4H-SiC (space group P63mc), Cu on C's site, 4H polytype, quasi-cubic (k) C site, neutral, 3 unpaired electrons | HSE (remark: its small supercell probably lowers the symmetry; from a small supercell, whose images affect the defect strongly) | distance from Cu to Si (the 4 nearest Si) 2.11 Å | stretching force constant between Cu and Si (the 4 nearest Si) 12.9 eV/Å²